- Mn2Ni3Ge (space group I4/mmm): GGA-PBE net magnetic moment μ 0.6 μ_B/atom
- Heusler Ni<sub>2</sub>MnSb, double counting: fixed, kelvin: 600: PBEsol+DMFT at 600 K with a fixed double counting DMFT magnetic-ion character of the band-edge states (lesser of the two edge values, 0 if there is no gap or a broad band defines it) 0.0 %
- BaFe<sub>2</sub>As<sub>2</sub> (space group I4/mmm, tetragonal): r²SCAN epitaxial strain on iron (001) at the optimal symmetry-conserving lattice match 0.4 %, minimum matching area on Fe(001) within 2% lattice mismatch 16 Å², lattice mismatch strain with Fe(001) at the best simple match 0.4 %
- MnO (space group I-4m2, tetragonal): r²SCAN computed smallest valence-to-conduction band separation at the same k-point 0.62 eV
- MnNiZn (space group P4mm), transition: Curie: PBE force theorem Weiss constant θ from force-theorem J<sub>ij</sub> 573 K
- BaSrAlO2(BO3) (space group P4bm): HSE computed E<sub>gap</sub> 4.9 eV
- SrCa(OH)<sub>4</sub> (space group I4<sub>1</sub>/a, tetragonal): r²SCAN V/N 11 Å^3/atom
- LaCoO<sub>2</sub>F (space group Pnma, orthorhombic): r²SCAN density ρ 6.45 g/cc, cohesive energy (E<sub>coh</sub>) 5.85 eV per atom